Simulation summary

- SSb2Te2 (R-3m), nanosheet, 2 layers: HSE06+D3 ionization potential (IP) 5.06 eV
- Cr4MnTi3 (Im-3m): MACE-MPA-0 (machine-learned potential) K_0 133 GPa